Calculations on B at the Σ3 (112)[1-10] CTB in BCC Mo (interstitial, 8.22 solute atoms/nm²) with r2SCAN + Landauer transport (remark: this method missed its lab check on pure metals' clean boundaries; may not be converged) yield an impurity-induced excess boundary resistance (resistance × area) of 0.305 fΩ m², a Sharvin-corrected specific resistance of 0.966 fΩ m², an average reflection probability R of 53.7 % and a G/A (Landauer) of 0.5558 ×10¹⁵ S/m².

With LAK + Landauer transport, we obtain for the L12 Al3Sc Σ5 (310)[001] symmetric tilt boundary with Si replacing Al (boundary loaded with 0.95 solute atoms per nm²) (remark: the same calculation in r2SCAN missed its lab check on pure metals' clean boundaries; may not be converged) an impurity-induced excess boundary resistance (resistance × area) of 0 fΩ m², a Sharvin-corrected specific resistance of 1.81 fΩ m², an average reflection probability R of 51.1 % and a G/A (Landauer) of 0.2826 ×10¹⁵ S/m².

Calculations on sulfur at a coherent Σ3 (111)[1-10] twin boundary in face-centered cubic iridium (solute in place of Ir, solute density per area 5.21 nm⁻²) with r2SCAN + Landauer transport (remark: this method missed its lab check on pure metals' clean boundaries; may not be converged) yield an impurity-induced excess boundary resistance (resistance × area) of 0.517 fΩ m², a Sharvin-corrected specific resistance of 0.615 fΩ m², an average reflection probability R of 53.8 % and a G/A (Landauer) of 0.8752 ×10¹⁵ S/m².

Calculations on Ti at the Σ11 (113)[1-10] symmetric tilt grain boundary in fcc Cu (solute in place of Cu, solute density per area 4.72 nm⁻²) with r2SCAN + Landauer transport (remark: this method missed its lab check on pure metals' clean boundaries; may not be converged) yield an impurity-induced excess boundary resistance (resistance × area) of 0.68 fΩ m², a Sharvin-corrected specific resistance of 0.745 fΩ m², an average reflection probability R of 45.8 % and a G/A (Landauer) of 0.6145 ×10¹⁵ S/m².